{"formula": "bare cubic TaN(100), distorted", "case": "C atom (bonded to O and Co, and to Ta of the surface; one of 4 alike) of intact adsorbed dicobalt hexacarbonyl tert-butylacetylene, coverage 0.65 per nm²", "xc": "PBEsol ΔSCF on r²SCAN+rVV10 geometries", "remark": "not checked against measurements; the thin slab distorts; the surface is metastable, as it has a lower form; a lower magnetic state wasn't used; partly dissociated, with a bond stretched by over 18%; the slab is probably too thin, so it may be 0.4 eV off", "core-level C 1s binding-energy shift (relative to C bonded to O and Co in gaseous CCTBA, a mean over 6 such atoms, after adding the adsorbate-free surface's work function) [eV]": -4.65}
{"formula": "bare Ge(100), with buckled dimers (p(2×2))", "case": "C atom (in C4H10Ga; bonded to 3 H and C; one of 2 alike) of reacted GaEt3 (split into C4H10Ga (on Ge) and C2H5 (on Ge)), coverage 0.78 per nm²", "xc": "HSE06 ΔSCF on r²SCAN+rVV10 geometries", "remark": "not checked against measurements; other products may be lower", "core-level C 1s binding-energy shift (relative to C bonded to 3 H and C in gaseous GaEt3) [eV]": -1.04}